1. amorphous In-Ga-Zn oxide (In:Ga:Zn = 5:1:6), O atom (bonded to 1 In and 2 Ga; 3.66 Å from the defect) at interstitial H (charge +1; as a hydroxyl; nearest metals Zn at 2.4 Å, Zn at 2.4 Å, In at 2.6 Å, Ga at 2.7 Å and In at 2.9 Å): HSE06 on r2SCAN geometries (remark: such values missed their lab check; a learned potential made the glass) ¹⁷O quadrupolar coupling constant C_Q 5.75 MHz
2. amorphous In-Ga-Zn oxide (In:Ga:Zn = 2:1:2), O atom (of a hydroxyl; neighbours Ga at 2.10 Å (which has 5 O), Zn at 2.14 Å (5 O), In at 2.19 Å (6 O); H at 0.971 Å; 0.97 Å from the defect) at interstitial H (charge -1; as a hydroxyl; nearest metals Ga at 2.3 Å, Ga at 2.5 Å, Ga at 2.6 Å, Zn at 2.6 Å and In at 2.6 Å): LAK on r2SCAN geometries (remark: such values missed their lab check; a learned potential made the glass; metals trap two of the electrons, and in HSE06 such forms are almost never as stable as charge +1; includes a lasting rearrangement of the glass) ¹⁷O quadrupolar coupling constant C_Q -6.30 MHz, quadrupole asymmetry parameter η 0.45